DFT results

formula	space group	functional	ρ_calc [g/cm^3]	average nearest-neighbor distance ⟨dNN⟩ [angstrom]	cell parameter a [angstrom]	unit-cell parameter b [angstrom]	c [angstrom]	∠(a, c) of the conventional cell [degrees]
monoclinic barium calcium strontium fluoride BaCa₂Sr₃F₆	C2/m	r²SCAN	3.390	2.471	7.156	12.41	6.977	109.9